Relaxed structures from a DFT study of these cases:
- a regular Ge-Ge bond with added F near the interface of nitrided GeO2 on Ge(001)
- a regular Ge-Ge bond near the interface of nitrided GeO2 on Ge(001)

They can include metastable forms and reference structures, such as a clean host or a free molecule. Learned potentials proposed many of the starting structures, and made any amorphous part.

A periodic cell (FGe125H4N8O56, net moment 1 μB), relaxed in r2SCAN:
194
Lattice="11.3532 0 0 0 11.3532 0 0.4159 -0.037 28.0251" pbc="T T T"
O 5.531 0.085 0.181
O 5.427 5.692 0.27
O 0.208 6.243 0.362
Ge 6.939 6.57 0.647
Ge 4.546 10.088 0.8
Ge 1.191 0.963 0.87
Ge 9.565 3.578 0.924
Ge 4.419 4.441 1.008
Ge 10.655 10.626 0.972
Ge 7.713 1.96 1.125
Ge 1.567 7.139 1.122
Ge 8.689 5.606 2.146
Ge 5.934 8.473 2.052
Ge 0.174 2.792 2.183
Ge 8.789 0.118 2.312
Ge 5.838 2.906 2.324
Ge 0.189 8.752 2.299
Ge 2.972 11.317 2.255
Ge 2.96 5.695 2.468
Ge 10.068 7.155 3.542
Ge 7.315 9.918 3.54
Ge 4.4 1.427 3.636
Ge 1.517 4.204 3.695
Ge 7.256 4.353 3.729
Ge 4.476 7.205 3.656
Ge 10.16 1.492 3.785
Ge 1.635 9.984 3.807
Ge 0.116 5.712 5.038
Ge 5.873 11.341 5.008
Ge 2.985 2.825 5.109
Ge 8.686 2.908 5.133
Ge 5.847 5.775 5.126
Ge 8.686 8.54 5.054
Ge 0.199 0.057 5.188
Ge 3.058 8.541 5.152
Ge 7.268 1.422 6.47
Ge 4.415 4.292 6.483
Ge 10.092 4.327 6.533
Ge 1.592 7.081 6.48
Ge 7.278 7.167 6.53
Ge 10.11 9.946 6.509
Ge 4.477 9.976 6.52
Ge 1.601 1.454 6.591
Ge 8.688 0.025 7.928
Ge 5.841 2.85 7.888
Ge 3.002 5.684 7.942
Ge 8.686 5.74 7.945
Ge 0.187 8.514 7.909
Ge 3.038 0.013 7.952
Ge 0.161 2.896 7.965
Ge 5.861 8.559 7.974
Ge 4.441 1.443 9.337
Ge 7.249 4.293 9.299
Ge 1.62 9.914 9.338
Ge 10.091 1.456 9.374
Ge 1.594 4.28 9.382
Ge 4.423 7.113 9.374
Ge 10.12 7.134 9.351
Ge 7.29 9.975 9.368
Ge 0.191 11.332 10.739
Ge 5.856 0.038 10.762
Ge 3.02 2.833 10.772
Ge 8.641 2.918 10.764
Ge 0.177 5.723 10.775
Ge 5.857 5.674 10.777
Ge 3.013 8.523 10.834
Ge 8.705 8.543 10.774
Ge 1.623 1.365 12.161
Ge 7.199 1.511 12.168
Ge 4.442 4.233 12.188
Ge 10.067 4.355 12.173
Ge 1.573 7.089 12.249
Ge 7.292 7.11 12.18
Ge 10.139 9.93 12.189
Ge 4.49 9.959 12.208
Ge 11.476 2.817 13.433
Ge 8.676 0.086 13.455
Ge 3.027 5.614 13.6
Ge 5.905 8.509 13.629
Ge 3.086 0.007 13.653
Ge 5.775 2.832 13.721
Ge 8.694 5.785 13.696
Ge 11.486 8.485 13.702
Ge 10.05 1.481 14.879
Ge 1.531 4.117 14.87
Ge 7.357 10.05 14.921
Ge 7.288 4.266 15.013
Ge 4.45 7.056 14.989
Ge 1.657 9.912 15.003
Ge 4.389 1.388 15.262
Ge 9.998 7.225 15.297
Ge 11.571 0.107 16.172
Ge 0.345 5.713 16.26
Ge 8.73 2.886 16.366
Ge 6.002 5.808 16.408
Ge 2.775 8.156 16.37
Ge 2.53 2.568 16.53
Ge 9.064 9.288 16.524
Ge 5.984 11.287 16.52
O 1.669 6.814 16.587
O 7.144 7.116 16.855
N 1.226 1.35 17.204
H 9.665 3.73 17.222
N 10.473 10.325 17.197
O 4.972 10.167 17.468
Ge 7.244 1.607 17.799
O 11.541 4.777 17.786
N 2.966 3.644 18.02
O 5.4 5.277 17.99
O 5.707 2.492 18.054
O 3.222 8.212 18.072
N 8.09 9.396 18.119
Ge 7.328 7.781 18.488
Ge 4.704 3.798 18.624
Ge 4.577 9.035 18.753
Ge 11.112 9.639 18.806
O 1.392 10.266 18.802
Ge 1.558 0.665 18.855
Ge 1.553 4.469 18.87
O 11.238 7.902 18.908
O 5.773 7.868 19.242
O 3.224 0.972 19.262
N 8.209 1.132 19.332
O 8.435 6.737 19.294
Ge 8.426 10.625 19.504
O 1.892 6.005 19.616
O 8.591 3.985 19.773
O 0.424 0.96 20.142
O 10.032 10.199 20.079
O 0.951 3.594 20.244
Ge 0.501 6.894 20.214
O 4.14 9.735 20.276
O 4.817 3.809 20.372
Ge 8.868 5.574 20.498
Ge 3.919 0.053 20.591
Ge 8.462 2.445 20.646
O 7.159 10.129 20.576
O 5.408 0.906 20.841
O 10.563 5.87 20.835
Ge 11.631 2.329 21.206
Ge 5.398 2.55 21.458
O 1.178 7.852 21.491
O 9.928 2.387 21.628
O 7.117 2.702 21.787
O 7.905 5.645 21.949
O 2.866 0.136 21.962
Ge 7.244 9.91 22.309
O 8.187 8.433 22.39
O 1.222 2.275 22.69
O 4.207 2.582 22.764
H 5.857 9.905 22.901
Ge 2.789 1.543 23.007
O 8.264 11.196 22.96
Ge 7.568 6.959 23.073
Ge 1.553 7.414 23.139
O 5.835 7.213 23.183
O 1.644 5.639 23.333
O 3.135 8.058 23.546
O 11.583 8.231 23.952
H 8.399 4 24.275
Ge 4.519 7.279 24.313
O 8.401 6.733 24.539
O 2.945 0.844 24.586
O 4.172 5.609 24.706
Ge 8.553 11.298 24.69
Ge 2.498 5.121 24.81
O 9.4 1.428 25.026
Ge 11.047 9.305 25.218
O 9.368 9.802 25.151
O 0.438 10.904 25.243
O 2.579 3.435 25.27
N 8.219 4.049 25.273
O 6.923 11.265 25.41
Ge 2.023 -0.006 25.81
O 4.942 8.187 25.75
O 1.777 6.249 25.922
Ge 8.579 5.711 25.977
O 10.344 5.655 26.128
O 2.644 9.758 26.148
O 5.005 1.894 26.17
Ge 8.95 2.679 26.214
Ge 3.42 2.545 26.584
Ge 6.361 0.926 26.735
Ge 11.624 6.616 26.714
O 11.3 8.347 26.675
Ge 3.907 8.879 26.996
O 7.933 6.983 27.073
N 2.247 1.218 27.151
N 7.792 1.818 27.344
O 10.364 3.021 27.259
H 10.495 10.304 27.624
F 8.276 4.587 27.682
O 3.66 3.705 27.882
O 3.114 7.588 27.886

A periodic cell (FGe125H4N8O56, net moment 1 μB), relaxed in r2SCAN:
194
Lattice="11.3532 0 0 0 11.3532 0 0.4159 -0.037 28.0251" pbc="T T T"
O 5.557 0.088 0.159
O 5.679 5.479 0.216
O 0.22 6.266 0.204
Ge 10.169 4.135 0.63
Ge 6.961 6.581 0.841
Ge 4.537 10.086 0.809
Ge 1.205 0.981 0.892
Ge 4.45 4.435 0.995
Ge 10.683 10.623 0.956
Ge 1.572 7.138 1.07
Ge 7.35 1.554 1.153
F 8.627 2.906 1.413
Ge 5.894 8.478 2.098
Ge 0.239 2.835 2.191
Ge 8.678 5.569 2.244
Ge 8.814 0.014 2.348
Ge 0.18 8.721 2.27
Ge 2.954 11.294 2.268
Ge 5.72 2.849 2.388
Ge 2.971 5.701 2.428
Ge 10.066 7.151 3.573
Ge 7.319 9.866 3.606
Ge 4.338 1.374 3.721
Ge 10.132 1.533 3.742
Ge 1.584 4.191 3.725
Ge 4.448 7.188 3.689
Ge 7.233 4.271 3.756
Ge 1.613 9.945 3.805
Ge 0.134 5.692 5.028
Ge 5.866 11.308 5.037
Ge 0.167 0.056 5.136
Ge 5.826 5.724 5.121
Ge 8.695 8.507 5.104
Ge 2.981 2.811 5.176
Ge 8.666 2.874 5.16
Ge 3.031 8.522 5.172
Ge 7.261 1.389 6.504
Ge 4.415 4.275 6.534
Ge 10.093 4.309 6.531
Ge 1.577 7.057 6.505
Ge 7.26 7.12 6.539
Ge 4.46 9.947 6.544
Ge 10.111 9.952 6.526
Ge 1.561 1.422 6.599
Ge 8.681 0.002 7.949
Ge 5.841 2.828 7.909
Ge 8.682 5.712 7.945
Ge 0.178 8.503 7.912
Ge 3.016 -0.005 7.953
Ge 0.141 2.871 7.971
Ge 2.984 5.665 7.964
Ge 5.847 8.521 7.976
Ge 4.423 1.423 9.347
Ge 7.252 4.27 9.316
Ge 10.076 1.439 9.396
Ge 1.575 4.256 9.396
Ge 4.41 7.091 9.393
Ge 10.112 7.117 9.356
Ge 1.611 9.891 9.352
Ge 7.276 9.944 9.374
Ge 0.181 11.311 10.739
Ge 5.84 0.011 10.756
Ge 3.006 2.814 10.777
Ge 8.636 2.903 10.779
Ge 0.167 5.705 10.78
Ge 5.851 5.652 10.778
Ge 3.005 8.504 10.842
Ge 8.691 8.518 10.774
Ge 1.611 1.343 12.167
Ge 7.185 1.487 12.166
Ge 4.429 4.221 12.193
Ge 10.06 4.341 12.188
Ge 7.284 7.088 12.188
Ge 4.48 9.942 12.219
Ge 10.124 9.909 12.187
Ge 1.569 7.068 12.261
Ge 8.665 0.07 13.446
Ge 11.467 2.799 13.429
Ge 3.03 5.603 13.616
Ge 5.9 8.494 13.626
Ge 3.074 -0.013 13.654
Ge 5.762 2.812 13.708
Ge 8.688 5.769 13.7
Ge 11.47 8.466 13.692
Ge 10.041 1.464 14.875
Ge 1.517 4.099 14.87
Ge 7.352 10.034 14.917
Ge 7.274 4.245 15.005
Ge 4.462 7.052 15.014
Ge 1.637 9.892 14.997
Ge 4.378 1.377 15.255
Ge 9.992 7.209 15.304
Ge 11.558 0.092 16.163
Ge 0.335 5.693 16.256
Ge 8.719 2.872 16.359
Ge 6.018 5.785 16.419
Ge 2.752 8.138 16.354
Ge 2.52 2.551 16.518
Ge 9.053 9.268 16.512
Ge 5.972 11.28 16.504
O 1.691 6.759 16.582
O 7.241 7.005 16.919
N 1.217 1.332 17.201
H 9.649 3.718 17.22
N 10.451 10.322 17.196
O 4.938 10.198 17.476
Ge 7.234 1.592 17.79
O 11.529 4.771 17.8
N 2.956 3.625 18.013
O 5.402 5.244 17.993
O 5.69 2.45 18.092
O 3.162 8.242 18.065
N 8.069 9.388 18.107
Ge 7.316 7.776 18.51
Ge 4.69 3.774 18.617
Ge 4.538 9.038 18.728
Ge 11.096 9.628 18.792
O 1.374 10.258 18.825
Ge 1.536 0.657 18.853
Ge 1.553 4.46 18.862
O 11.21 7.884 18.869
O 5.721 7.848 19.176
O 3.19 0.974 19.304
N 8.189 1.126 19.341
O 8.368 6.862 19.523
Ge 8.42 10.616 19.487
O 1.893 6.001 19.609
O 8.541 4.022 19.815
O 0.39 0.965 20.131
O 10.019 10.178 20.074
Ge 0.49 6.887 20.171
O 0.989 3.592 20.262
O 4.129 9.714 20.276
O 4.791 3.794 20.369
Ge 3.895 0.025 20.602
Ge 8.443 2.45 20.647
Ge 8.868 5.585 20.567
O 7.169 10.072 20.567
O 10.579 5.849 20.826
O 5.39 0.871 20.866
Ge 11.62 2.334 21.194
Ge 5.379 2.532 21.439
O 1.135 7.889 21.44
O 9.918 2.407 21.617
O 7.091 2.694 21.784
O 2.866 0.098 22
O 8.013 5.654 22.102
Ge 7.241 9.943 22.301
O 8.202 8.483 22.525
O 1.205 2.253 22.687
O 4.193 2.58 22.755
H 5.86 9.97 22.904
O 8.265 11.256 22.908
Ge 2.78 1.539 22.993
O 5.747 7.293 23.013
Ge 7.481 7.004 23.074
Ge 1.52 7.459 23.079
O 1.633 5.681 23.271
O 3.085 8.125 23.51
O 11.55 8.272 23.916
Ge 4.493 7.344 24.221
Ge 8.526 0.018 24.633
O 2.964 0.907 24.606
O 4.189 5.658 24.609
Ge 2.516 5.169 24.731
O 7.867 6.841 24.746
O 9.273 1.553 24.994
O 9.376 9.906 25.129
Ge 11.054 9.398 25.156
O 0.463 10.982 25.19
O 2.561 3.502 25.256
O 6.882 11.268 25.334
O 4.928 8.226 25.677
Ge 2.04 0.036 25.813
H 7.102 4.082 25.798
N 8.109 4.188 25.844
O 10.383 5.792 25.832
O 1.825 6.356 25.817
Ge 8.629 5.9 25.979
O 5.02 1.965 26.143
O 2.624 9.785 26.16
Ge 8.951 2.66 26.342
Ge 3.405 2.589 26.556
Ge 11.656 6.713 26.568
O 11.291 8.425 26.61
Ge 6.318 0.908 26.661
Ge 3.919 8.899 26.962
N 2.268 1.251 27.159
O 10.438 2.974 27.198
N 7.744 1.751 27.366
O 8.285 6.902 27.383
H 10.509 10.362 27.601
O 3.695 3.776 27.815
O 3.172 7.588 27.872

A periodic cell (FGe125H4N8O56, charge -1), relaxed in r2SCAN:
194
Lattice="11.3532 0 0 0 11.3532 0 0.4159 -0.037 28.0251" pbc="T T T"
O 5.5 0.043 0.203
O 5.266 5.84 0.358
O 0.191 6.206 0.355
Ge 7.007 6.216 0.526
Ge 1.213 0.916 0.903
Ge 4.589 10.009 0.882
Ge 4.375 4.447 1.024
Ge 10.647 10.605 1.011
Ge 9.585 3.506 1.054
Ge 7.711 1.904 1.192
Ge 1.531 7.111 1.165
Ge 6.06 8.36 1.996
Ge 0.2 2.728 2.235
Ge 8.716 5.557 2.187
Ge 5.821 2.903 2.321
Ge 0.175 8.731 2.331
Ge 2.985 11.265 2.277
Ge 8.782 0.071 2.371
Ge 2.941 5.682 2.509
Ge 4.498 7.216 3.64
Ge 10.051 7.151 3.584
Ge 7.269 9.883 3.571
Ge 4.387 1.421 3.652
Ge 1.5 4.192 3.738
Ge 10.155 1.455 3.833
Ge 7.234 4.335 3.754
Ge 1.626 9.962 3.841
Ge 5.863 11.341 5.021
Ge 2.974 2.814 5.126
Ge 8.672 2.894 5.148
Ge 0.098 5.701 5.062
Ge 5.826 5.769 5.128
Ge 8.657 8.532 5.076
Ge 0.194 0.031 5.221
Ge 3.063 8.515 5.152
Ge 7.255 1.411 6.495
Ge 4.41 4.28 6.5
Ge 1.589 7.072 6.495
Ge 10.099 9.922 6.535
Ge 4.463 9.968 6.531
Ge 1.594 1.441 6.615
Ge 10.074 4.315 6.556
Ge 7.26 7.148 6.55
Ge 8.68 0.013 7.937
Ge 5.834 2.844 7.9
Ge 2.995 5.672 7.949
Ge 0.181 8.499 7.921
Ge 3.03 0 7.962
Ge 0.151 2.886 7.974
Ge 8.669 5.729 7.957
Ge 5.848 8.552 7.978
Ge 4.431 1.433 9.348
Ge 7.237 4.286 9.319
Ge 10.081 1.447 9.388
Ge 1.584 4.272 9.394
Ge 4.411 7.109 9.386
Ge 10.109 7.123 9.361
Ge 1.608 9.906 9.353
Ge 7.279 9.966 9.379
Ge 0.181 11.326 10.746
Ge 5.847 0.032 10.764
Ge 3.011 2.823 10.774
Ge 8.633 2.913 10.769
Ge 0.166 5.716 10.776
Ge 5.846 5.672 10.781
Ge 3.003 8.518 10.839
Ge 8.697 8.537 10.777
Ge 1.614 1.361 12.171
Ge 7.19 1.506 12.174
Ge 4.429 4.231 12.191
Ge 10.061 4.35 12.181
Ge 7.282 7.11 12.186
Ge 10.127 9.926 12.198
Ge 4.482 9.957 12.217
Ge 1.556 7.087 12.252
Ge 11.468 2.815 13.435
Ge 8.664 0.084 13.454
Ge 3.007 5.609 13.586
Ge 5.896 8.508 13.629
Ge 3.08 0.004 13.657
Ge 5.767 2.834 13.718
Ge 8.691 5.789 13.693
Ge 11.48 8.487 13.705
Ge 10.043 1.477 14.879
Ge 1.52 4.12 14.877
Ge 7.352 10.045 14.928
Ge 7.28 4.274 15.012
Ge 4.426 7.05 14.974
Ge 1.655 9.91 15.016
Ge 4.384 1.39 15.265
Ge 9.996 7.223 15.304
Ge 11.567 0.11 16.169
Ge 0.345 5.721 16.261
Ge 8.73 2.899 16.355
Ge 5.974 5.811 16.388
Ge 2.776 8.15 16.374
Ge 2.527 2.571 16.528
Ge 9.067 9.286 16.515
Ge 5.983 11.296 16.52
O 1.665 6.816 16.633
O 7.066 7.17 16.82
N 1.22 1.355 17.209
H 9.667 3.74 17.21
N 10.469 10.33 17.202
O 4.987 10.207 17.523
Ge 7.247 1.623 17.785
O 11.532 4.787 17.793
N 2.959 3.641 18.031
O 5.392 5.287 17.986
O 5.712 2.499 18.087
O 3.261 8.201 18.071
N 8.096 9.393 18.119
Ge 7.322 7.781 18.459
Ge 4.699 3.809 18.626
Ge 4.595 9.039 18.77
Ge 11.111 9.642 18.803
O 1.395 10.262 18.807
Ge 1.562 0.662 18.85
Ge 1.542 4.469 18.87
O 11.237 7.906 18.921
O 8.447 6.672 19.157
O 3.224 0.974 19.268
N 8.225 1.139 19.312
O 5.804 7.889 19.286
Ge 8.429 10.634 19.486
O 1.885 5.997 19.634
O 8.619 3.967 19.753
O 10.03 10.204 20.077
O 0.443 0.953 20.155
O 0.901 3.61 20.24
Ge 0.499 6.897 20.224
O 4.135 9.734 20.292
O 4.805 3.824 20.377
Ge 8.862 5.577 20.429
Ge 3.917 0.055 20.596
Ge 8.471 2.437 20.634
O 7.15 10.198 20.572
O 5.403 0.915 20.849
O 10.53 5.909 20.849
Ge 11.633 2.325 21.209
Ge 5.396 2.563 21.452
O 1.188 7.846 21.502
O 9.928 2.367 21.632
O 7.12 2.714 21.77
O 7.805 5.699 21.815
O 2.872 0.144 21.974
O 8.178 8.48 22.327
Ge 7.241 9.967 22.299
O 1.233 2.288 22.689
O 4.216 2.59 22.77
H 5.859 9.946 22.901
Ge 2.797 1.55 23.02
Ge 7.565 6.995 22.972
O 8.274 11.222 22.985
Ge 1.572 7.406 23.148
O 5.863 7.258 23.241
O 1.655 5.629 23.331
O 3.157 8.046 23.551
O 11.609 8.239 23.956
H 8.314 3.888 24.343
O 8.558 6.706 24.338
Ge 4.525 7.272 24.353
O 2.955 0.843 24.595
O 4.2 5.581 24.662
Ge 8.56 11.302 24.72
Ge 2.525 5.095 24.796
O 9.394 1.444 25.064
O 9.387 9.8 25.149
Ge 11.069 9.302 25.23
O 2.6 3.411 25.258
N 8.214 4.036 25.345
O 0.459 10.898 25.267
O 6.927 11.25 25.425
Ge 2.05 -0.016 25.83
Ge 8.704 5.735 25.77
O 4.932 8.133 25.815
O 1.836 6.239 25.913
O 10.441 5.638 26.014
O 2.705 9.759 26.127
O 5.028 1.888 26.21
Ge 8.93 2.654 26.293
Ge 3.426 2.529 26.6
Ge 11.683 6.6 26.707
O 11.305 8.321 26.672
Ge 6.361 0.882 26.78
O 7.994 6.789 26.987
Ge 3.904 8.862 27.061
N 2.245 1.211 27.167
O 10.289 3.155 27.317
N 7.827 1.717 27.396
H 10.492 10.277 27.66
O 3.634 3.719 27.867
O 2.993 7.608 27.88
F 7.794 4.409 27.961

A periodic cell (FGe125H4N8O56, charge -1), relaxed in r2SCAN:
194
Lattice="11.3532 0 0 0 11.3532 0 0.4159 -0.037 28.0251" pbc="T T T"
O 5.496 0.1 0.159
O 5.715 5.489 0.243
Ge 10.348 4.106 0.274
O 0.205 6.449 0.254
Ge 4.55 10.067 0.833
Ge 1.216 1.004 0.94
Ge 7.061 6.517 0.889
Ge 4.474 4.455 1.014
Ge 10.705 10.644 0.998
Ge 7.385 1.6 1.125
Ge 1.598 7.22 1.112
F 8.603 2.959 1.287
Ge 0.196 2.899 2.142
Ge 5.951 8.46 2.098
Ge 8.849 5.448 2.194
Ge 0.189 8.758 2.34
Ge 2.969 11.293 2.291
Ge 8.82 0.058 2.353
Ge 5.752 2.867 2.393
Ge 2.977 5.722 2.434
Ge 10.039 7.158 3.577
Ge 7.33 9.897 3.609
Ge 4.357 1.396 3.719
Ge 10.146 1.582 3.733
Ge 1.57 4.199 3.708
Ge 7.27 4.326 3.735
Ge 4.464 7.209 3.691
Ge 1.622 9.985 3.85
Ge 0.138 5.719 5.02
Ge 5.876 11.333 5.043
Ge 0.161 0.098 5.15
Ge 5.838 5.739 5.116
Ge 8.711 8.542 5.11
Ge 2.988 2.839 5.163
Ge 8.663 2.902 5.156
Ge 3.042 8.539 5.183
Ge 7.274 1.41 6.508
Ge 4.426 4.294 6.53
Ge 10.104 4.328 6.527
Ge 1.583 7.068 6.506
Ge 7.269 7.143 6.534
Ge 4.472 9.965 6.55
Ge 10.117 9.98 6.538
Ge 1.573 1.452 6.6
Ge 5.847 2.844 7.908
Ge 8.69 5.729 7.94
Ge 0.184 8.517 7.912
Ge 3.021 0.012 7.952
Ge 8.686 0.024 7.959
Ge 0.147 2.892 7.973
Ge 2.991 5.678 7.964
Ge 5.857 8.534 7.979
Ge 4.429 1.438 9.348
Ge 7.259 4.285 9.313
Ge 10.083 1.457 9.4
Ge 1.581 4.273 9.399
Ge 4.416 7.104 9.393
Ge 10.118 7.131 9.357
Ge 1.617 9.904 9.351
Ge 7.282 9.957 9.378
Ge 0.185 11.322 10.739
Ge 5.841 0.02 10.758
Ge 3.008 2.824 10.778
Ge 8.64 2.918 10.781
Ge 0.169 5.715 10.783
Ge 5.856 5.662 10.776
Ge 3.009 8.515 10.842
Ge 8.695 8.527 10.776
Ge 1.614 1.351 12.168
Ge 7.189 1.495 12.164
Ge 4.434 4.229 12.192
Ge 10.064 4.349 12.193
Ge 7.287 7.094 12.188
Ge 4.482 9.948 12.221
Ge 10.128 9.918 12.187
Ge 1.573 7.077 12.261
Ge 8.667 0.077 13.447
Ge 11.466 2.802 13.432
Ge 3.035 5.607 13.615
Ge 5.9 8.496 13.626
Ge 3.073 -0.009 13.655
Ge 5.762 2.813 13.706
Ge 8.686 5.771 13.701
Ge 11.471 8.47 13.69
Ge 10.041 1.466 14.882
Ge 1.524 4.098 14.869
Ge 7.356 10.032 14.916
Ge 7.275 4.241 15.006
Ge 4.466 7.053 15.02
Ge 1.636 9.893 14.997
Ge 4.38 1.377 15.254
Ge 9.995 7.207 15.299
Ge 11.555 0.086 16.166
Ge 0.338 5.691 16.251
Ge 8.715 2.87 16.368
Ge 6.018 5.774 16.422
Ge 2.749 8.138 16.352
Ge 2.519 2.544 16.519
Ge 9.055 9.256 16.507
Ge 5.974 11.277 16.499
O 1.688 6.76 16.593
O 7.254 6.978 16.926
N 1.216 1.325 17.206
H 9.641 3.719 17.231
N 10.448 10.316 17.2
O 4.939 10.207 17.485
Ge 7.231 1.582 17.794
O 11.526 4.765 17.792
N 2.952 3.615 18.018
O 5.4 5.226 17.994
O 5.684 2.431 18.106
O 3.151 8.253 18.064
N 8.072 9.368 18.101
Ge 7.313 7.763 18.511
Ge 4.685 3.76 18.623
Ge 4.534 9.037 18.726
Ge 11.087 9.618 18.796
O 1.364 10.248 18.833
Ge 1.529 0.647 18.857
Ge 1.544 4.449 18.859
O 11.2 7.874 18.876
O 5.706 7.829 19.15
O 3.181 0.964 19.316
N 8.173 1.104 19.351
O 8.345 6.849 19.545
Ge 8.404 10.594 19.488
O 1.884 5.987 19.61
O 8.536 4.003 19.817
O 0.381 0.949 20.136
O 10.005 10.164 20.078
O 0.961 3.576 20.248
Ge 0.482 6.874 20.178
O 4.123 9.702 20.278
O 4.782 3.779 20.374
O 7.139 10.005 20.529
Ge 3.883 0.012 20.614
Ge 8.857 5.565 20.577
Ge 8.431 2.431 20.654
O 10.569 5.835 20.825
O 5.381 0.852 20.876
Ge 11.608 2.32 21.196
Ge 5.368 2.515 21.447
O 1.137 7.87 21.44
O 9.907 2.386 21.62
O 7.08 2.683 21.786
O 2.853 0.086 22.009
O 8.009 5.614 22.113
Ge 7.168 9.868 22.266
O 8.155 8.433 22.531
O 1.197 2.249 22.682
O 4.178 2.567 22.755
H 5.772 9.879 22.833
O 8.157 11.203 22.861
Ge 2.766 1.527 23.007
O 5.725 7.237 23.02
Ge 7.458 6.948 23.101
Ge 1.51 7.468 23.093
O 1.599 5.692 23.312
O 3.087 8.116 23.502
O 11.555 8.345 23.878
Ge 4.48 7.328 24.238
Ge 8.433 -0.022 24.584
O 2.943 0.91 24.618
O 4.162 5.648 24.63
Ge 2.485 5.178 24.775
O 7.819 6.755 24.771
O 9.133 1.543 24.854
Ge 11.039 9.444 25.136
O 9.35 9.908 25.077
O 0.446 11.026 25.208
O 2.533 3.509 25.293
O 6.808 11.207 25.321
O 4.921 8.233 25.673
Ge 2.026 0.054 25.847
O 10.417 5.885 25.758
H 7.174 4.059 25.937
N 8.185 4.153 25.922
O 1.826 6.38 25.86
Ge 8.671 5.878 26.008
O 5.012 1.97 26.13
O 2.628 9.8 26.152
Ge 8.972 2.554 26.302
Ge 3.409 2.599 26.583
Ge 11.656 6.776 26.599
O 11.29 8.488 26.586
Ge 6.284 0.876 26.653
Ge 3.926 8.922 26.968
O 10.497 2.629 27.11
N 2.288 1.254 27.194
N 7.74 1.678 27.323
O 8.315 6.895 27.393
H 10.545 10.358 27.642
O 3.723 3.798 27.821
O 3.188 7.613 27.883
